First-principles data

aqueous F⁻ etching of the Si-N bond in the SiF2-NH segment of the cyclic silicon nitride model cluster SiF2NH(SiH2NH)3, 3 additional explicit water molecules, 1 M etchant, associative pathway, not the lowest path found by PBE0-D3(BJ)/SMD//B3LYP-D4 (remark: this method missed its lab check; ωB97M-V's Si-N barriers are far below those from measured etch rates) => ΔG‡(25 °C, largest rise from reactants or any earlier minimum) 68.8 kJ/mol
the aqueous cleavage of the Si-H bond of SiH2(GeH3)-H (a cluster model of SiGe) by acid hydrolysis with H3O⁺, 3 further explicit waters, etchant at 1 mol/L, direct path with no adduct by ωB97M-V/SMD//B3LYP-D4 (remark: this method missed its lab check; probably too high, as the hydronium must stay beside the bond) => ΔG‡(25 °C, largest rise from reactants or any earlier minimum) 132.7 kJ/mol, log10 k (Eyring, per bond, k in s⁻¹, 25 °C, 1 M etchant) -10.5, log_10 of the per-bond second-order Eyring rate constant (M⁻¹ s⁻¹) at 25 °C in the dilute limit -10.5